Simulation summary

| formula | space group | method | volume [Å³/atom] |
|---|---|---|---|
| cubic Cl6 Fr1 Rb1 Ti1 | F-43m | PET-MAD-S 1.6 (machine-learned potential) | 29 |